With WC, we obtain for Cu2MnSn in Cmcm (remark: doubtful: it includes the strain energy of another functional's geometry) a heat of formation of 0.1 eV atom⁻¹.

Calculations on K2Zn6O7 in P42/mnm with r2SCAN meta-GGA yield a heat of formation of -1.6 eV atom⁻¹.